First-principles data

- P42/mnm V8N(210) on P63/m Ba4Ta2O9(10-12): r2SCAN+rVV10 with HSE06 band edges (remark: this method failed a lab check: a barrier's change between two metals on one substrate) n-type Schottky barrier height 1.72 eV, p-type Schottky barrier height 3.88 eV
- cubic ScSe(100) on an orthorhombic Sr2Ge(100) substrate: r2SCAN+rVV10 d_min (film–substrate) 3.00 Å, interface dipole barrier 0.78 eV
- HfSSe/arsenene vdW heterojunction: HSE06 with r2SCAN's spin-orbit shift theoretical band gap of arsenene 2.117 eV, theoretical band gap of HfSSe 1.411 eV
- a-HfO2 covered by Ti3Pd: r2SCAN with HSE06 band edges (remark: a learned potential made the glass; doubtful) p-type Schottky barrier height 4.286 eV
- c-BN(110) covered by YAs: r2SCAN with HSE06 band edges (remark: this method failed its lab check) n-type Schottky barrier height 2.37 eV, p-type Schottky barrier height 3.41 eV
- orthorhombic SnS(100) on a monoclinic Ba3As14(010) substrate: r2SCAN+rVV10 work of separation per unit area 0.26 J/m², d_min (film–substrate) 3.05 Å, interface dipole barrier -0.05 eV
- 1L PtS2 on a VN(100) electrode: r2SCAN+rVV10 (remark: the sheet didn't stay whole) rigid work of separation 1.210 J/m², interface distance d 2.563 Å, contact work function 3.778 eV, sheet-induced vacuum level shift 1.278 eV
- TaNi2 on InAs(001): r2SCAN with HSE06 band edges (remark: this method failed its lab check) n-type Schottky barrier height -0.28 eV, p-type Schottky barrier height 0.53 eV
- hexagonal AgAlO2(10-10)/rhombohedral NaScO2(10-11) junction: r2SCAN+rVV10 with HSE06 band edges valence-band offset (AgAlO2 minus NaScO2) 0.20 eV, conduction-band offset (AgAlO2 minus NaScO2) -2.71 eV
- Pbcn V2C(010) on P63mc ZnO(10-10): r2SCAN+rVV10 (remark: this method failed a lab check: work of separation) work of separation per unit area 3.03 J/m²
- AlP(001) covered by Au5Sn: DFT-r2SCAN specific interface energy γ_i 0.32 J/m²
- a-Al2O3 covered by Tl3W: DFT-r2SCAN (remark: a learned potential made the glass; this method failed a lab check: effective work function on HfO₂) effective work function of the metal on the dielectric 4.021 eV